{"formula": "zinc gallium aluminum oxide Zn₂Ga₃AlO₈", "sg": "R-3m", "case": "-1.5% biaxial strain in the (0001) plane", "xc": "PBEsol", "volume [Å3/atom]": 10}
{"formula": "Cd4Se2STe", "sg": "Pm", "xc": "PBEsol", "a [Å]": 7.064, "unit-cell edge length b [Å]": 4.329, "unit-cell edge length c [Å]": 7.490, "volumetric mass density [g/cm³]": 5.563, "mean nearest-neighbour distance [Å]": 2.598, "∠(a, c) of the conventional cell [deg]": 90.02}
{"formula": "Fe-Pd-Pt compound FePdPt₂", "sg": "P4/mmm", "xc": "EAM (force field)", "volume [Å3/atom]": 14}
{"formula": "gallium aluminum phosphide Ga₃AlP₄", "sg": "P-4m2", "case": "+1.5% biaxial strain in the (001) plane", "xc": "GFN1-xTB (tight binding)", "strain energy [meV per atom]": 3.095, "average of the two in-plane principal stresses (tension taken as positive) [GPa]": 1.475}
{"formula": "BaMgTl3", "sg": "I-4m2", "xc": "HSE06", "second-order elastic constant C33 [GPa]": 54.40, "second-order elastic constant C44 [GPa]": 13.71, "Poisson's ratio from the Hill-averaged bulk and shear moduli": 0.293, "longitudinal sound speed in the polycrystalline material [km s⁻¹]": 2.468, "polycrystalline shear wave velocity [km s⁻¹]": 1.336, "elastic Debye temperature θ_D [K]": 140.4}
{"formula": "GaTi₄O₂S", "sg": "P-6m2", "xc": "PBEsol", "remark": "without LO-TO splitting", "highest optical phonon frequency at Γ [1/cm]": 465}
{"formula": "Rh-Co-Al compound RhCo₃Al₄", "sg": "P4/mmm", "xc": "HSE06", "lowest Γ-point phonon frequency excluding acoustic modes (imaginary reported as negative) [1/cm]": 121.2}
{"formula": "AuSiAs", "sg": "R3m", "xc": "optB88-vdW", "electron band mass [m_0]": 0.17}
{"formula": "SrYAl3Ga", "sg": "R3m", "xc": "r²SCAN", "volumetric mass density [g/cm³]": 4.243, "mean nearest-neighbour distance [Å]": 2.976, "a [Å]": 5.635, "unit-cell edge length c [Å]": 13.97, "mean bond length at the Al site for 6-fold coordination [Å]": 2.825, "mean bond length at the Ga site for 6-fold coordination [Å]": 2.840}
{"formula": "Zn₄S₃Te", "sg": "Pmm2", "xc": "r2SCAN+rVV10", "E_form [eV per atom]": -0.6}
{"formula": "molybdenum cobalt phosphide Mo₄CoP", "sg": "I422", "xc": "PBEsol", "second-order elastic constant C33 [GPa]": 394.0, "second-order elastic constant C44 [GPa]": 133.9, "direction-averaged Drude plasma frequency [eV]": 2.895, "ω_p (basal plane) [eV]": 2.891, "ħω_p,c [eV]": 2.904, "directionally averaged resistivity–mean free path product [10⁻¹⁶ Ω m²]": 15.54}
{"formula": "Sc2WN4", "sg": "Fddd", "xc": "PBEsol", "polycrystalline shear wave velocity [km s⁻¹]": 3.058, "elastic Debye temperature θ_D [K]": 437.8}
{"formula": "Ag-Ni-Al compound Ag₂NiAl₃", "sg": "P4/mmm", "case": "on the lattice of Rh2NiAl3", "xc": "PBEsol", "bulk resistivity at room temperature [μΩ cm]": 5}
{"formula": "magnesium bismuth oxide MgBi₂O₆", "sg": "P-31m", "xc": "rev-vdW-DF2", "second-order elastic constant C44 [GPa]": 48.93, "Poisson's ratio from the Hill-averaged bulk and shear moduli": 0.300, "longitudinal sound speed in the polycrystalline material [km s⁻¹]": 4.694, "polycrystalline shear wave velocity [km s⁻¹]": 2.509, "elastic Debye temperature θ_D [K]": 353.4}
{"formula": "Ru3Al5", "sg": "P2/m", "xc": "r2SCAN+SOC", "density of states within about 0.2 eV of the Fermi energy [states/eV per atom]": 0.453}
{"formula": "Y-Ir-In compound Y₂Ir₂In", "sg": "Immm", "case": "-1.5% biaxial strain in the (100) plane", "xc": "SCAN", "density of states within about 0.2 eV of the Fermi energy [states/eV per atom]": 0.660}